Simulation summary

4H-carborundum, gallium–fluorine defect pair (GaSi–FC), 4H polytype, charge 0, on the Si site with 4 C at 1.89 to 1.90 Å and the C site with 4 Si at 1.89 Å
functional: r²SCAN
remark: such values missed their lab check
initial-state C 1s BE shift vs. the perfect crystal (avg. of 2 atoms, 2.2 Å from defect center): -0.29 eV
initial-state chemical shift of the silicon 2p binding energy for one atom 2.6 Å from the centre of the defect, referenced to the perfect lattice: 0.77 eV
initial-state chemical shift of the carbon 1s binding energy for one atom 2.7 Å from the centre of the defect, referenced to the perfect lattice: -0.07 eV
initial-state Si 2p BE shift vs. the perfect crystal (avg. of 2 atoms, 2.7 Å from defect center): 0.08 eV
initial-state chemical shift of the silicon 2p binding energy for one atom 2.9 Å from the centre of the defect, referenced to the perfect lattice: -0.04 eV
initial-state C 1s BE shift vs. the perfect crystal (avg. of 2 atoms, 3.1 Å from defect center): -0.05 eV